Simulation summary

Task: estimate the MACE-MPA-0 (machine-learned potential) result for SrPd4In [F-43m].
Answer: G_Hill 27.52 GPa, Hill Young's modulus E_H 74.83 GPa, C11 120.7 GPa, C12 72.83 GPa, C44 30.23 GPa and Poisson's ratio (Hill) 0.359

Q: What does SevenNet-l3i5 (machine-learned potential) give for AgCu [P4/mmm]?
A: The G_Hill is 26.50 GPa, the Hill Young's modulus E_H is 73.41 GPa, the C11 is 128.3 GPa, the C12 is 89.89 GPa, the C13 is 100.8 GPa and the C33 is 119.8 GPa.

Task: estimate the MACE-MPA-0+D3(BJ) (machine-learned potential) result for Ga6Te4SeS [Cm].
Answer: G_Hill 13.36 GPa, Hill Young's modulus E_H 33.56 GPa and Poisson's ratio (Hill) 0.256

Task: estimate the SevenNet-0 (machine-learned potential) result for Ti4N4SO [Cm].
Answer: G_Hill 19.40 GPa, Hill Young's modulus E_H 50.49 GPa, max. Γ phonon freq. (computed cell) 747.5 cm^-1, Poisson's ratio (Hill) 0.301, polycrystalline longitudinal elastic wave velocity v_l 4.888 km/s and speed of sound (shear waves, polycrystal) 2.608 km/s

Task: estimate the PET-OMAD-S (machine-learned potential) result for Zr6Cu2PN [C2/m].
Answer: G_Hill 51.83 GPa, Hill Young's modulus E_H 136.4 GPa, max. Γ phonon freq. (computed cell) 510.5 cm^-1, mixing energy relative to Zr3CuN and Zr3CuP in the Cmcm structure 20.17 meV/atom, Poisson's ratio (Hill) 0.316 and polycrystalline longitudinal elastic wave velocity v_l 5.323 km/s

Q: What does DFT-r2SCAN give for Nb2Mn3Ge [P63/mmc] (remark: doubtful)?
A: The G_Hill is 101.8 GPa, the Hill Young's modulus E_H is 243.2 GPa, the C11 is 285.6 GPa, the C12 is 29.90 GPa, the C13 is 59.94 GPa and the C33 is 328.4 GPa.

Q: What does PET-MAD-S 1.6 (machine-learned potential) give for Au4Cu2Zn3 [C2/m]?
A: The G_Hill is 25.37 GPa, the Hill Young's modulus E_H is 70.93 GPa, the Poisson's ratio (Hill) is 0.398, the polycrystalline longitudinal elastic wave velocity v_l is 3.317 km/s, the speed of sound (shear waves, polycrystal) is 1.367 km/s and the Debye temperature from elastic constants is 186.3 K.

Task: estimate the MACE-MPA-0 (machine-learned potential) result for Au3Sn3BiSb2 [P1].
Answer: G_Hill 10.54 GPa, Hill Young's modulus E_H 29.60 GPa, max. Γ phonon freq. (computed cell) 142.1 cm^-1, mixing energy relative to AuSnSb and AuSnBi in the R3 structure 0.108 meV/atom, Poisson's ratio (Hill) 0.405 and polycrystalline longitudinal elastic wave velocity v_l 2.611 km/s

Q: What does DFT-r2SCAN give for BeSiAs2 [Pmn21]?
A: The G_Hill is 60.61 GPa, the Hill Young's modulus E_H is 145.4 GPa, the Poisson's ratio (Hill) is 0.200, the polycrystalline longitudinal elastic wave velocity v_l is 6.300 km/s, the speed of sound (shear waves, polycrystal) is 3.858 km/s and the Debye temperature from elastic constants is 474.7 K.

Task: estimate the PET-MAD-S 1.6 (machine-learned potential) result for CaY2Au2ZnIn3 [Imm2].
Answer: G_Hill 26.59 GPa, Hill Young's modulus E_H 70.62 GPa, max. Γ phonon freq. (computed cell) 192.7 cm^-1, Poisson's ratio (Hill) 0.328, polycrystalline longitudinal elastic wave velocity v_l 3.542 km/s and speed of sound (shear waves, polycrystal) 1.792 km/s

Q: What does DFT-PBEsol give for Sr2SiO4 [P2_1/m]?
A: The G_Hill is 26.21 GPa, the Hill Young's modulus E_H is 69.44 GPa, the Poisson's ratio (Hill) is 0.325, the polycrystalline longitudinal elastic wave velocity v_l is 4.820 km/s and the speed of sound (shear waves, polycrystal) is 2.456 km/s.

Q: What does SevenNet-l3i5 (machine-learned potential) give for NaZnAsO4 [I-4]?
A: The G_Hill is 16.54 GPa, the Hill Young's modulus E_H is 43.23 GPa, the C11 is 66.10 GPa, the C12 is 30.78 GPa, the C13 is 31.84 GPa and the C33 is 35.46 GPa.

Task: estimate the PET-OMat-S (machine-learned potential) result for FeZn2Al3Ga3 [P-62m].
Answer: G_Hill 15.33 GPa, Hill Young's modulus E_H 43.05 GPa, C11 132.4 GPa, C12 61.92 GPa, C13 53.99 GPa and C33 85.92 GPa

Task: estimate the EAM (force field) result for AgPtCu10 [I4/mmm].
Answer: G_Hill 33.13 GPa, Hill Young's modulus E_H 90.06 GPa, max. Γ phonon freq. (computed cell) 258.0 cm^-1, Poisson's ratio (Hill) 0.359, polycrystalline longitudinal elastic wave velocity v_l 3.816 km/s and speed of sound (shear waves, polycrystal) 1.789 km/s

Q: What does DFT-PBEsol give for KNaLiRhH6 [F-43m]?
A: The G_Hill is 24.84 GPa, the Hill Young's modulus E_H is 61.10 GPa, the max. Γ phonon freq. (computed cell) is 1861 cm^-1, the mixing energy relative to Na2LiRhH6 and K2LiRhH6 in the Fm-3m structure is 12.91 meV/atom, the Poisson's ratio (Hill) is 0.230 and the polycrystalline longitudinal elastic wave velocity v_l is 5.015 km/s.

Task: estimate the MACE-MPA-0 (machine-learned potential) result for Pt2Ag5 [C2/m].
Answer: G_Hill 36.65 GPa, Hill Young's modulus E_H 99.11 GPa, Poisson's ratio (Hill) 0.352, polycrystalline longitudinal elastic wave velocity v_l 3.532 km/s, speed of sound (shear waves, polycrystal) 1.688 km/s and Debye temperature from elastic constants 219.2 K

Task: estimate the SevenNet-l3i5 (machine-learned potential) result for Zn4In4Ga3Ge [P1].
Answer: G_Hill 7.84 GPa, Hill Young's modulus E_H 22.22 GPa, max. Γ phonon freq. (computed cell) 156.4 cm^-1, mixing energy relative to ZnInGa and ZnInGe in the C2/m structure 0.036 meV/atom, Poisson's ratio (Hill) 0.416 and polycrystalline longitudinal elastic wave velocity v_l 2.861 km/s

Task: estimate the DFT-PBEsol result for LaBrI2 [P21/m].
Answer: G_Hill 14.39 GPa, Hill Young's modulus E_H 36.69 GPa, Poisson's ratio (Hill) 0.275, polycrystalline longitudinal elastic wave velocity v_l 2.877 km/s and speed of sound (shear waves, polycrystal) 1.603 km/s

Task: estimate the MACE-MPA-0 (machine-learned potential) result for CrPd8 [I4/mmm].
Answer: G_Hill 55.82 GPa, Hill Young's modulus E_H 148.4 GPa, C11 241.4 GPa, C12 71.35 GPa, C13 125.1 GPa and C33 181.0 GPa

Task: estimate the DFT-PBEsol result for K4Ag2Au2Se3S [Imm2].
Answer: G_Hill 15.93 GPa, Hill Young's modulus E_H 41.61 GPa, max. Γ phonon freq. (computed cell) 250.4 cm^-1, mixing energy relative to K2AgAuS2 and K2AgAuSe2 in the P-6m2 structure -0.110 meV/atom, Poisson's ratio (Hill) 0.306 and polycrystalline longitudinal elastic wave velocity v_l 3.227 km/s

Task: estimate the MACE-MPA-0 (machine-learned potential) result for Sc2C3N6 [C2/m].
Answer: G_Hill 51.67 GPa, Hill Young's modulus E_H 138.2 GPa, max. Γ phonon freq. (computed cell) 2076 cm^-1, Poisson's ratio (Hill) 0.338, polycrystalline longitudinal elastic wave velocity v_l 8.739 km/s and speed of sound (shear waves, polycrystal) 4.328 km/s

Task: estimate the MACE-MPA-0 (machine-learned potential) result for Ba3Mg6Pt3Ag2Au [Fmm2].
Answer: G_Hill 19.57 GPa, Hill Young's modulus E_H 50.83 GPa, max. Γ phonon freq. (computed cell) 250.3 cm^-1, mixing energy relative to BaMg2PtAu and BaMg2PtAg in the I4mm structure -0.207 meV/atom, Poisson's ratio (Hill) 0.299 and polycrystalline longitudinal elastic wave velocity v_l 3.140 km/s

Task: estimate the PET-OMat-S (machine-learned potential) result for Nb8Cu3NiAl12 [R-3m].
Answer: G_Hill 102.8 GPa, Hill Young's modulus E_H 248.8 GPa, C11 276.3 GPa, C12 61.65 GPa, C13 79.23 GPa and C33 294.6 GPa

Q: What does PET-OMat-S (machine-learned potential) give for BaMnRhAsP [C222_1]?
A: The G_Hill is 35.56 GPa, the Hill Young's modulus E_H is 87.39 GPa, the max. Γ phonon freq. (computed cell) is 375.5 cm^-1, the mixing energy relative to BaMnRhP2 and BaMnRhAs2 in the I-4m2 structure is 10.29 meV/atom, the Poisson's ratio (Hill) is 0.229 and the polycrystalline longitudinal elastic wave velocity v_l is 3.950 km/s.